Calculated properties

## orthorhombic BaPRbS4 (#62)
r2SCAN+rVV10 results
Rb phonon band center: 61 cm⁻¹
Ba phonon band center: 86 cm⁻¹
P phonon band center: 413 cm⁻¹
S phonon band center: 226 cm⁻¹